Relaxed structures from a DFT study of Rh on Pt's site at the coherent twin boundary on (111) in Pt (Fm-3m)

They can include metastable forms and reference structures, such as a clean host or a free molecule. Learned potentials proposed many of the starting structures, and made any amorphous part.

A guest at one site (Pt191Rh, net moment 8 μB), relaxed in r2SCAN:
192
Lattice="8.3613 -4.8274 0 0 9.6548 0 0 0 36.4897" pbc="T T T"
Pt 5.578 -3.22 2.245
Pt 4.184 -0.808 2.241
Pt 6.969 -0.801 2.241
Pt 2.784 1.607 2.245
Pt 5.57 1.608 2.241
Pt 1.392 4.027 2.241
Pt 4.178 4.02 2.241
Pt 0 6.44 2.245
Pt 2.791 6.436 2.241
Pt 1.394 -0.805 2.252
Pt 0 1.61 2.252
Pt 6.967 4.022 2.252
Pt 6.978 -4.029 4.535
Pt 2.793 -1.612 4.517
Pt 5.582 -1.612 4.517
Pt 1.383 0.799 4.535
Pt 4.174 0.799 4.517
Pt 6.966 0.813 4.517
Pt 0 3.225 4.517
Pt 2.779 3.215 4.517
Pt 5.569 3.215 4.517
Pt 1.395 5.64 4.517
Pt 4.187 5.627 4.517
Pt 0 8.058 4.535
Pt 4.182 -2.415 6.783
Pt 6.976 -2.426 6.785
Rh 0 0 6.788
Pt 2.772 -0.001 6.785
Pt 5.574 0 6.781
Pt 1.385 2.401 6.785
Pt 4.179 2.413 6.783
Pt 6.974 2.427 6.785
Pt 0 4.829 6.783
Pt 2.787 4.827 6.781
Pt 5.589 4.826 6.785
Pt 1.387 7.254 6.785
Pt 5.571 -3.216 9.082
Pt 1.387 -0.801 9.068
Pt 4.177 -0.8 9.08
Pt 6.966 -0.81 9.08
Pt 0 1.602 9.068
Pt 2.791 1.611 9.082
Pt 5.58 1.61 9.08
Pt 1.395 4.017 9.08
Pt 4.184 4.027 9.08
Pt 6.974 4.027 9.068
Pt 0 6.432 9.082
Pt 2.782 6.438 9.08
Pt 4.181 -2.414 11.382
Pt 6.969 -2.415 11.381
Pt 0 0 11.378
Pt 2.786 -0.001 11.381
Pt 5.574 0 11.382
Pt 1.392 2.413 11.381
Pt 4.18 2.413 11.382
Pt 6.968 2.415 11.381
Pt 0 4.828 11.382
Pt 2.787 4.827 11.382
Pt 5.576 4.827 11.381
Pt 1.393 7.243 11.381
Pt 6.967 -4.023 13.652
Pt 2.787 -1.609 13.653
Pt 5.574 -1.609 13.655
Pt 1.394 0.805 13.652
Pt 4.181 0.805 13.655
Pt 6.968 0.804 13.655
Pt 0 3.218 13.653
Pt 2.788 3.219 13.655
Pt 5.574 3.218 13.653
Pt 1.394 5.631 13.655
Pt 4.18 5.632 13.655
Pt 0 8.045 13.652
Pt 5.574 -3.218 15.929
Pt 1.393 -0.804 15.927
Pt 4.18 -0.805 15.93
Pt 6.968 -0.805 15.93
Pt 0 1.609 15.927
Pt 2.787 1.609 15.929
Pt 5.574 1.609 15.93
Pt 1.393 4.023 15.93
Pt 4.181 4.023 15.93
Pt 6.968 4.023 15.927
Pt 0 6.437 15.929
Pt 2.787 6.437 15.93
Pt 4.181 -2.414 18.206
Pt 6.968 -2.414 18.205
Pt 0 0 18.205
Pt 2.787 0 18.205
Pt 5.574 0 18.206
Pt 1.393 2.414 18.205
Pt 4.181 2.414 18.206
Pt 6.968 2.414 18.205
Pt 0 4.828 18.206
Pt 2.787 4.827 18.206
Pt 5.574 4.827 18.205
Pt 1.394 7.241 18.205
Pt 6.968 -4.023 20.482
Pt 2.787 -1.609 20.482
Pt 5.574 -1.609 20.482
Pt 1.394 0.805 20.482
Pt 4.181 0.804 20.482
Pt 6.968 0.805 20.482
Pt 0 3.218 20.482
Pt 2.787 3.218 20.482
Pt 5.574 3.218 20.482
Pt 1.394 5.632 20.482
Pt 4.181 5.632 20.482
Pt 0 8.046 20.482
Pt 5.574 -3.218 22.757
Pt 1.393 -0.805 22.757
Pt 4.181 -0.805 22.757
Pt 6.968 -0.805 22.757
Pt 0 1.609 22.757
Pt 2.787 1.609 22.757
Pt 5.574 1.609 22.757
Pt 1.393 4.023 22.757
Pt 4.181 4.023 22.757
Pt 6.968 4.023 22.757
Pt 0 6.437 22.757
Pt 2.787 6.437 22.757
Pt 4.181 -2.414 25.029
Pt 6.968 -2.414 25.029
Pt 0 0 25.029
Pt 2.787 0 25.029
Pt 5.574 0 25.029
Pt 1.393 2.414 25.029
Pt 4.181 2.414 25.029
Pt 6.968 2.414 25.029
Pt 0 4.827 25.029
Pt 2.787 4.827 25.029
Pt 5.574 4.827 25.029
Pt 1.393 7.241 25.029
Pt 6.968 -4.023 27.331
Pt 2.787 -1.609 27.331
Pt 5.574 -1.609 27.33
Pt 1.394 0.805 27.331
Pt 4.181 0.804 27.33
Pt 6.968 0.805 27.33
Pt 0 3.218 27.331
Pt 2.787 3.218 27.33
Pt 5.574 3.218 27.331
Pt 1.394 5.632 27.33
Pt 4.181 5.632 27.33
Pt 0 8.046 27.331
Pt 4.181 -2.414 29.632
Pt 6.968 -2.414 29.633
Pt 0 0 29.635
Pt 2.787 0 29.633
Pt 5.574 0 29.632
Pt 1.393 2.414 29.633
Pt 4.18 2.414 29.632
Pt 6.968 2.414 29.633
Pt 0 4.828 29.632
Pt 2.787 4.827 29.632
Pt 5.574 4.827 29.633
Pt 1.394 7.241 29.633
Pt 5.574 -3.218 31.904
Pt 1.394 -0.805 31.906
Pt 4.181 -0.805 31.904
Pt 6.968 -0.804 31.904
Pt 0 1.609 31.906
Pt 2.787 1.609 31.904
Pt 5.574 1.609 31.904
Pt 1.394 4.023 31.904
Pt 4.181 4.023 31.904
Pt 6.968 4.023 31.906
Pt 0 6.437 31.904
Pt 2.787 6.436 31.904
Pt 6.968 -4.023 34.182
Pt 2.787 -1.609 34.179
Pt 5.575 -1.609 34.178
Pt 1.393 0.804 34.182
Pt 4.18 0.804 34.178
Pt 6.968 0.805 34.178
Pt 0 3.218 34.179
Pt 2.786 3.218 34.178
Pt 5.575 3.219 34.179
Pt 1.394 5.633 34.178
Pt 4.181 5.632 34.178
Pt 0 8.046 34.182
Pt 4.18 -2.413 36.453
Pt 6.968 -2.414 36.458
Pt 0 0 36.463
Pt 2.787 0 36.458
Pt 5.574 0 36.454
Pt 1.393 2.413 36.458
Pt 4.181 2.414 36.453
Pt 6.968 2.414 36.458
Pt 0 4.827 36.453
Pt 2.787 4.827 36.454
Pt 5.575 4.828 36.458
Pt 1.393 7.242 36.458

A guest at one site (Pt191Rh, net moment 7.8 μB), relaxed in r2SCAN:
192
Lattice="8.3613 -4.8274 0 0 9.6548 0 0 0 36.4897" pbc="T T T"
Pt 4.185 -0.807 2.242
Pt 6.974 -0.807 2.243
Pt 5.569 1.605 2.243
Pt 8.36 1.616 2.243
Pt 1.394 4.028 2.242
Pt 4.174 4.02 2.243
Pt 6.963 4.02 2.242
Pt 2.788 6.443 2.243
Pt 5.58 6.432 2.243
Pt 1.394 -0.794 2.258
Pt 0.009 1.604 2.258
Pt 2.778 1.604 2.258
Pt 6.984 -4.023 4.513
Pt 2.779 -1.595 4.513
Pt 5.574 -1.609 4.513
Rh 1.394 0.805 4.516
Pt 4.165 0.804 4.513
Pt 6.968 0.805 4.513
Pt 0.008 3.205 4.513
Pt 2.779 3.205 4.513
Pt 5.574 3.218 4.513
Pt 1.394 5.632 4.513
Pt 4.181 5.632 4.513
Pt 0.008 8.059 4.513
Pt 6.963 -2.411 6.781
Pt 0.009 0.005 6.767
Pt 2.778 0.005 6.767
Pt 5.569 0.004 6.78
Pt 8.36 -0.007 6.78
Pt 1.394 2.403 6.767
Pt 4.185 2.416 6.781
Pt 6.974 2.416 6.78
Pt 2.788 4.821 6.78
Pt 5.579 4.832 6.78
Pt 1.394 7.236 6.781
Pt 4.174 7.243 6.78
Pt 5.573 -3.218 9.083
Pt 1.394 -0.805 9.075
Pt 4.182 -0.806 9.08
Pt 6.967 -0.804 9.083
Pt 0 1.609 9.075
Pt 2.787 1.609 9.075
Pt 5.575 1.609 9.083
Pt 1.394 4.025 9.08
Pt 4.181 4.023 9.083
Pt 6.966 4.022 9.08
Pt 0 6.436 9.083
Pt 2.787 6.436 9.083
Pt 4.181 -2.414 11.385
Pt 6.969 -2.414 11.382
Pt 0 0 11.38
Pt 2.787 0 11.38
Pt 5.574 0 11.385
Pt 1.394 2.413 11.38
Pt 4.179 2.413 11.382
Pt 6.968 2.414 11.385
Pt 0 4.827 11.385
Pt 2.787 4.827 11.385
Pt 5.574 4.827 11.385
Pt 1.394 7.243 11.382
Pt 6.968 -4.023 13.654
Pt 2.787 -1.609 13.654
Pt 5.575 -1.61 13.656
Pt 1.394 0.805 13.652
Pt 4.18 0.804 13.654
Pt 6.968 0.805 13.657
Pt 0 3.218 13.654
Pt 2.787 3.218 13.654
Pt 5.573 3.218 13.656
Pt 1.394 5.633 13.656
Pt 4.181 5.632 13.657
Pt 0 8.046 13.654
Pt 5.574 -3.218 15.93
Pt 1.394 -0.804 15.929
Pt 4.181 -0.804 15.93
Pt 6.968 -0.805 15.93
Pt 0 1.609 15.929
Pt 2.787 1.609 15.929
Pt 5.574 1.609 15.93
Pt 1.394 4.023 15.93
Pt 4.181 4.023 15.93
Pt 6.968 4.023 15.93
Pt 0 6.437 15.93
Pt 2.787 6.437 15.93
Pt 4.181 -2.414 18.207
Pt 6.968 -2.414 18.206
Pt 0 0 18.206
Pt 2.787 0 18.206
Pt 5.574 0 18.207
Pt 1.394 2.414 18.206
Pt 4.18 2.414 18.206
Pt 6.968 2.414 18.207
Pt 0 4.827 18.207
Pt 2.787 4.827 18.207
Pt 5.574 4.827 18.207
Pt 1.394 7.241 18.206
Pt 6.968 -4.023 20.483
Pt 2.787 -1.609 20.483
Pt 5.574 -1.609 20.483
Pt 1.394 0.805 20.483
Pt 4.181 0.805 20.483
Pt 6.968 0.805 20.483
Pt 0 3.218 20.483
Pt 2.787 3.218 20.483
Pt 5.574 3.218 20.483
Pt 1.394 5.632 20.483
Pt 4.181 5.632 20.483
Pt 0 8.046 20.483
Pt 5.574 -3.218 22.758
Pt 1.394 -0.804 22.758
Pt 4.181 -0.805 22.758
Pt 6.968 -0.805 22.758
Pt 0 1.609 22.758
Pt 2.787 1.609 22.758
Pt 5.574 1.609 22.758
Pt 1.394 4.023 22.758
Pt 4.181 4.023 22.758
Pt 6.968 4.023 22.758
Pt 0 6.437 22.758
Pt 2.787 6.437 22.758
Pt 4.181 -2.414 25.029
Pt 6.968 -2.414 25.029
Pt 0 0 25.03
Pt 2.787 0 25.03
Pt 5.574 0 25.029
Pt 1.394 2.413 25.03
Pt 4.181 2.414 25.029
Pt 6.968 2.414 25.029
Pt 0 4.827 25.029
Pt 2.787 4.827 25.029
Pt 5.574 4.827 25.029
Pt 1.394 7.241 25.029
Pt 6.968 -4.023 27.332
Pt 2.787 -1.609 27.332
Pt 5.574 -1.609 27.331
Pt 1.394 0.805 27.333
Pt 4.181 0.804 27.332
Pt 6.968 0.805 27.33
Pt 0 3.218 27.332
Pt 2.787 3.218 27.332
Pt 5.574 3.218 27.331
Pt 1.394 5.632 27.331
Pt 4.181 5.632 27.33
Pt 0 8.046 27.332
Pt 4.181 -2.414 29.632
Pt 6.968 -2.414 29.633
Pt 0 0 29.635
Pt 2.787 0 29.635
Pt 5.574 0 29.632
Pt 1.394 2.414 29.635
Pt 4.18 2.414 29.633
Pt 6.968 2.414 29.632
Pt 0 4.828 29.632
Pt 2.787 4.828 29.632
Pt 5.574 4.827 29.632
Pt 1.394 7.241 29.633
Pt 5.575 -3.219 31.904
Pt 1.394 -0.804 31.907
Pt 4.18 -0.804 31.905
Pt 6.968 -0.805 31.904
Pt 0 1.609 31.907
Pt 2.787 1.609 31.907
Pt 5.574 1.609 31.904
Pt 1.394 4.022 31.905
Pt 4.18 4.023 31.904
Pt 6.968 4.023 31.905
Pt 0 6.437 31.904
Pt 2.787 6.437 31.904
Pt 6.968 -4.023 34.182
Pt 2.787 -1.609 34.182
Pt 5.574 -1.609 34.177
Pt 1.394 0.805 34.186
Pt 4.18 0.805 34.182
Pt 6.968 0.805 34.178
Pt 0 3.218 34.182
Pt 2.787 3.218 34.182
Pt 5.575 3.219 34.177
Pt 1.394 5.631 34.177
Pt 4.181 5.632 34.178
Pt 0 8.046 34.182
Pt 4.184 -2.415 36.455
Pt 6.97 -2.415 36.458
Pt -0.001 0 36.464
Pt 2.788 0 36.464
Pt 5.577 -0.002 36.455
Pt 1.394 2.414 36.464
Pt 4.178 2.412 36.458
Pt 6.965 2.413 36.455
Pt 0.001 4.831 36.455
Pt 2.786 4.831 36.455
Pt 5.572 4.825 36.455
Pt 1.394 7.244 36.458

A guest at one site (Pt191Rh, net moment 7.7 μB), relaxed in r2SCAN:
192
Lattice="8.3613 -4.8274 0 0 9.6548 0 0 0 36.4897" pbc="T T T"
Pt 5.574 -3.218 2.239
Pt 1.401 -0.791 2.239
Pt 4.173 -0.791 2.239
Pt 6.968 -0.804 2.239
Pt 0.015 1.609 2.239
Rh 2.787 1.609 2.238
Pt 5.559 1.609 2.239
Pt 1.401 4.01 2.239
Pt 4.173 4.01 2.239
Pt 6.968 4.023 2.239
Pt 0 6.437 2.239
Pt 2.787 6.436 2.239
Pt 6.973 -4.019 4.51
Pt 5.568 -1.607 4.51
Pt 8.357 -1.607 4.511
Pt 1.403 0.81 4.495
Pt 4.171 0.81 4.495
Pt 6.962 0.809 4.51
Pt 2.787 3.207 4.495
Pt 5.578 3.221 4.511
Pt 1.392 5.625 4.51
Pt 4.182 5.625 4.51
Pt 0.006 8.048 4.51
Pt 2.787 8.041 4.511
Pt 6.965 -2.411 6.783
Pt 0.003 0.002 6.779
Pt 2.787 -0.001 6.774
Pt 5.571 0.002 6.779
Pt 8.358 0.001 6.783
Pt 1.393 2.414 6.774
Pt 4.181 2.414 6.774
Pt 6.97 2.416 6.783
Pt 2.787 4.824 6.779
Pt 5.578 4.828 6.783
Pt 1.395 7.238 6.783
Pt 4.18 7.238 6.783
Pt 5.574 -3.218 9.085
Pt 1.392 -0.803 9.081
Pt 4.182 -0.803 9.081
Pt 6.971 -0.807 9.087
Pt 0 1.607 9.081
Pt 2.787 1.609 9.076
Pt 5.574 1.607 9.081
Pt 1.395 4.023 9.081
Pt 4.179 4.023 9.081
Pt 6.964 4.021 9.087
Pt 0 6.437 9.085
Pt 2.787 6.441 9.087
Pt 4.181 -2.413 11.386
Pt 6.969 -2.415 11.386
Pt 0 0 11.385
Pt 2.787 0.001 11.382
Pt 5.575 0 11.385
Pt 1.394 2.413 11.382
Pt 4.18 2.413 11.382
Pt 6.967 2.413 11.386
Pt 0.001 4.827 11.386
Pt 2.787 4.828 11.385
Pt 5.573 4.827 11.386
Pt 1.393 7.242 11.386
Pt 6.968 -4.023 13.657
Pt 2.787 -1.609 13.656
Pt 5.574 -1.609 13.657
Pt 1.394 0.805 13.655
Pt 4.181 0.805 13.655
Pt 6.968 0.805 13.657
Pt 0 3.218 13.656
Pt 2.787 3.218 13.655
Pt 5.574 3.218 13.656
Pt 1.394 5.632 13.657
Pt 4.181 5.632 13.657
Pt 0 8.046 13.657
Pt 5.574 -3.218 15.931
Pt 1.394 -0.804 15.931
Pt 4.181 -0.804 15.931
Pt 6.968 -0.805 15.931
Pt 0 1.609 15.931
Pt 2.787 1.609 15.93
Pt 5.574 1.609 15.931
Pt 1.394 4.023 15.931
Pt 4.181 4.023 15.931
Pt 6.968 4.023 15.931
Pt 0 6.437 15.931
Pt 2.787 6.436 15.931
Pt 4.181 -2.414 18.207
Pt 6.968 -2.414 18.207
Pt 0 0 18.207
Pt 2.787 0 18.207
Pt 5.574 0 18.207
Pt 1.394 2.414 18.207
Pt 4.181 2.414 18.207
Pt 6.968 2.414 18.207
Pt 0 4.827 18.207
Pt 2.787 4.827 18.207
Pt 5.574 4.827 18.207
Pt 1.394 7.241 18.207
Pt 6.968 -4.023 20.484
Pt 2.787 -1.609 20.484
Pt 5.574 -1.609 20.484
Pt 1.394 0.805 20.484
Pt 4.181 0.805 20.484
Pt 6.968 0.805 20.484
Pt 0 3.218 20.484
Pt 2.787 3.218 20.484
Pt 5.574 3.218 20.484
Pt 1.394 5.632 20.484
Pt 4.181 5.632 20.484
Pt 0 8.046 20.484
Pt 5.574 -3.218 22.758
Pt 1.394 -0.804 22.758
Pt 4.181 -0.804 22.758
Pt 6.968 -0.805 22.758
Pt 0 1.609 22.758
Pt 2.787 1.609 22.759
Pt 5.574 1.609 22.758
Pt 1.394 4.023 22.758
Pt 4.181 4.023 22.758
Pt 6.968 4.023 22.758
Pt 0 6.437 22.758
Pt 2.787 6.436 22.758
Pt 4.181 -2.414 25.029
Pt 6.968 -2.414 25.029
Pt 0 0 25.03
Pt 2.787 0 25.03
Pt 5.574 0 25.03
Pt 1.394 2.414 25.03
Pt 4.18 2.414 25.03
Pt 6.968 2.414 25.029
Pt 0 4.827 25.029
Pt 2.787 4.827 25.03
Pt 5.574 4.827 25.029
Pt 1.394 7.241 25.029
Pt 6.968 -4.023 27.331
Pt 2.787 -1.609 27.331
Pt 5.574 -1.609 27.331
Pt 1.393 0.804 27.333
Pt 4.181 0.804 27.333
Pt 6.968 0.805 27.331
Pt 0 3.218 27.331
Pt 2.787 3.218 27.333
Pt 5.574 3.218 27.331
Pt 1.393 5.632 27.331
Pt 4.181 5.632 27.331
Pt 0 8.046 27.331
Pt 4.181 -2.413 29.632
Pt 6.968 -2.414 29.632
Pt 0 0 29.633
Pt 2.787 0 29.635
Pt 5.574 0 29.633
Pt 1.394 2.413 29.635
Pt 4.18 2.413 29.635
Pt 6.967 2.413 29.632
Pt 0.001 4.827 29.632
Pt 2.787 4.827 29.633
Pt 5.574 4.827 29.632
Pt 1.393 7.242 29.632
Pt 5.574 -3.218 31.903
Pt 1.394 -0.804 31.907
Pt 4.18 -0.804 31.907
Pt 6.967 -0.804 31.902
Pt 0 1.609 31.907
Pt 2.787 1.609 31.91
Pt 5.574 1.609 31.907
Pt 1.394 4.022 31.907
Pt 4.18 4.022 31.907
Pt 6.968 4.023 31.902
Pt 0 6.437 31.903
Pt 2.787 6.436 31.902
Pt 2.787 -1.606 34.181
Pt 5.577 -1.61 34.178
Pt 1.393 0.804 34.187
Pt 4.181 0.804 34.187
Pt 6.97 0.802 34.178
Pt 0.002 3.217 34.181
Pt 2.787 3.219 34.187
Pt 5.572 3.217 34.181
Pt 8.358 3.217 34.178
Pt 1.394 5.635 34.178
Pt 4.18 5.635 34.178
Pt 6.965 5.63 34.178
Pt 4.182 -2.407 36.456
Pt 6.973 -2.418 36.456
Pt 2.787 0.011 36.47
Pt 5.578 -0.002 36.455
Pt 1.403 2.408 36.47
Pt 4.172 2.408 36.47
Pt 6.963 2.41 36.456
Pt 0.006 4.825 36.456
Pt 2.787 4.832 36.455
Pt 5.568 4.825 36.456
Pt 8.357 4.825 36.455
Pt 1.392 7.247 36.456

A guest at one site (Pt191Rh, net moment 7.7 μB), relaxed in r2SCAN:
192
Lattice="8.3613 -4.8274 0 0 9.6548 0 0 0 36.4897" pbc="T T T"
Pt 5.569 -3.215 2.236
Pt 1.384 -0.799 2.22
Pt 4.175 -0.8 2.235
Pt 6.966 -0.811 2.235
Pt 0 1.598 2.22
Pt 2.792 1.612 2.236
Pt 5.581 1.611 2.235
Pt 1.395 4.016 2.235
Pt 4.186 4.027 2.235
Pt 6.977 4.028 2.22
Pt 0 6.431 2.236
Pt 2.78 6.439 2.235
Pt 6.967 -4.022 4.502
Pt 2.784 -1.607 4.507
Pt 5.571 -1.608 4.511
Pt 1.394 0.805 4.502
Pt 4.183 0.807 4.511
Pt 6.969 0.801 4.511
Pt 0 3.215 4.507
Pt 2.791 3.219 4.511
Pt 5.577 3.22 4.507
Pt 1.393 5.628 4.511
Pt 4.178 5.635 4.511
Pt 0 8.045 4.502
Pt 4.181 -2.414 6.784
Pt 6.968 -2.414 6.779
Pt 0 0 6.775
Pt 2.787 0 6.779
Pt 5.574 0 6.783
Pt 1.393 2.413 6.779
Pt 4.181 2.414 6.784
Pt 6.968 2.414 6.779
Pt 0 4.827 6.784
Pt 2.787 4.827 6.783
Pt 5.575 4.828 6.779
Pt 1.393 7.241 6.779
Pt 5.575 -3.219 9.083
Pt 1.393 -0.804 9.081
Pt 4.181 -0.805 9.084
Pt 6.968 -0.804 9.084
Pt 0 1.609 9.081
Pt 2.786 1.609 9.083
Pt 5.574 1.609 9.084
Pt 1.393 4.023 9.084
Pt 4.181 4.023 9.084
Pt 6.968 4.023 9.081
Pt 0 6.437 9.083
Pt 2.787 6.437 9.084
Pt 4.181 -2.414 11.385
Pt 6.968 -2.414 11.384
Pt 0 0 11.383
Pt 2.787 0 11.384
Pt 5.574 0 11.386
Pt 1.393 2.413 11.384
Pt 4.181 2.414 11.385
Pt 6.968 2.414 11.384
Pt 0 4.827 11.385
Pt 2.787 4.827 11.386
Pt 5.575 4.827 11.384
Pt 1.393 7.241 11.384
Pt 6.968 -4.023 13.656
Pt 2.787 -1.609 13.656
Pt 5.574 -1.609 13.657
Pt 1.393 0.804 13.656
Pt 4.181 0.805 13.657
Pt 6.968 0.805 13.657
Pt 0 3.218 13.656
Pt 2.787 3.218 13.657
Pt 5.574 3.218 13.656
Pt 1.394 5.632 13.657
Pt 4.181 5.632 13.657
Pt 0 8.046 13.656
Pt 5.574 -3.218 15.931
Pt 1.394 -0.805 15.931
Pt 4.181 -0.805 15.931
Pt 6.968 -0.805 15.931
Pt 0 1.609 15.931
Pt 2.787 1.609 15.931
Pt 5.574 1.609 15.931
Pt 1.394 4.023 15.931
Pt 4.181 4.023 15.931
Pt 6.968 4.023 15.931
Pt 0 6.437 15.931
Pt 2.787 6.437 15.931
Pt 4.181 -2.414 18.208
Pt 6.968 -2.414 18.208
Pt 0 0 18.208
Pt 2.787 0 18.208
Pt 5.574 0 18.208
Pt 1.394 2.414 18.208
Pt 4.181 2.414 18.208
Pt 6.968 2.414 18.208
Pt 0 4.827 18.208
Pt 2.787 4.827 18.208
Pt 5.574 4.827 18.208
Pt 1.394 7.241 18.208
Pt 6.968 -4.023 20.484
Pt 2.787 -1.609 20.484
Pt 5.574 -1.609 20.484
Pt 1.394 0.805 20.484
Pt 4.181 0.805 20.484
Pt 6.968 0.805 20.484
Pt 0 3.218 20.484
Pt 2.787 3.218 20.484
Pt 5.574 3.218 20.484
Pt 1.394 5.632 20.484
Pt 4.181 5.632 20.484
Pt 0 8.046 20.484
Pt 5.574 -3.218 22.759
Pt 1.393 -0.804 22.76
Pt 4.181 -0.805 22.759
Pt 6.968 -0.805 22.759
Pt 0 1.609 22.76
Pt 2.787 1.609 22.759
Pt 5.574 1.609 22.759
Pt 1.394 4.023 22.759
Pt 4.181 4.023 22.759
Pt 6.968 4.023 22.76
Pt 0 6.437 22.759
Pt 2.787 6.437 22.759
Pt 4.181 -2.414 25.03
Pt 6.968 -2.414 25.031
Pt 0 0 25.032
Pt 2.787 0 25.031
Pt 5.574 0 25.03
Pt 1.393 2.413 25.031
Pt 4.181 2.414 25.03
Pt 6.968 2.414 25.031
Pt 0 4.827 25.03
Pt 2.787 4.827 25.03
Pt 5.575 4.827 25.031
Pt 1.393 7.241 25.031
Pt 6.968 -4.023 27.335
Pt 2.786 -1.609 27.332
Pt 5.574 -1.609 27.332
Pt 1.393 0.804 27.335
Pt 4.181 0.805 27.332
Pt 6.968 0.804 27.332
Pt 0 3.217 27.332
Pt 2.787 3.218 27.332
Pt 5.575 3.219 27.332
Pt 1.393 5.632 27.332
Pt 4.181 5.632 27.332
Pt 0 8.046 27.335
Pt 4.181 -2.414 29.632
Pt 6.968 -2.414 29.636
Pt 0 0 29.641
Pt 2.787 0 29.636
Pt 5.574 0 29.632
Pt 1.393 2.413 29.636
Pt 4.181 2.414 29.632
Pt 6.968 2.414 29.636
Pt 0 4.827 29.632
Pt 2.787 4.827 29.632
Pt 5.575 4.827 29.636
Pt 1.393 7.242 29.636
Pt 5.577 -3.22 31.908
Pt 1.394 -0.805 31.914
Pt 4.183 -0.807 31.905
Pt 6.969 -0.801 31.905
Pt 0 1.61 31.914
Pt 2.784 1.607 31.908
Pt 5.571 1.608 31.905
Pt 1.393 4.026 31.905
Pt 4.178 4.02 31.905
Pt 6.967 4.022 31.914
Pt 0 6.44 31.908
Pt 2.791 6.436 31.905
Pt 6.977 -4.028 34.195
Pt 2.792 -1.612 34.18
Pt 5.581 -1.611 34.18
Pt 1.384 0.799 34.195
Pt 4.175 0.8 34.18
Pt 6.966 0.811 34.18
Pt 0 3.224 34.18
Pt 2.78 3.216 34.18
Pt 5.569 3.215 34.18
Pt 1.395 5.639 34.18
Pt 4.186 5.627 34.18
Pt 0 8.056 34.195
Pt 4.181 -2.414 36.453
Pt 6.975 -2.427 36.453
Rh 0 0 36.453
Pt 2.772 0 36.453
Pt 5.574 0 36.453
Pt 1.386 2.4 36.453
Pt 4.181 2.414 36.453
Pt 6.975 2.427 36.453
Pt 0 4.827 36.453
Pt 2.787 4.827 36.453
Pt 5.59 4.827 36.453
Pt 1.386 7.254 36.453
